Simulation summary

According to SevenNet-l3i5 (machine-learned potential), As10 Ba1 Ge7 P2 (P1̄) has a shear sound speed (polycrystalline) of 1.640 km s⁻¹ and a Θ_D (elastic) of 186.3 K.
At the r2SCAN+rVV10 level, manganese at the silicon position (MnSi) in chalcopyrite zinc silicon diphosphide (1/10 substitution) shows a total spin moment per cell of 3 Bohr magnetons and a highest spin moment of any atom of 3.310 Bohr magnetons.